Simulation summary

- monoclinic ordered Cu2Zn0.5Cd0.5GeSSe3 (Cm, #8), at p = 4.5 GPa: DFT-HSE06 computed energy band gap 1.27 eV
- InGa4PSb4 (I-4): mBJ computed energy band gap 0.91 eV
- rhombohedral TaW2N3 (R32, #155), in the unit cell of TaV2N3: optB88-vdW computed energy band gap 0.00 eV
- monoclinic Ca2RhZnO6 (C2/m, #12), at p = 2.5 GPa: MGGAC computed energy band gap 0.18 eV